Compound	Symmetry	Functional	Mean free path of electrons at 300 K [nm]
Zr2Cu	I4/mcm	phonons alone in PBEsol, at 300 K	1.2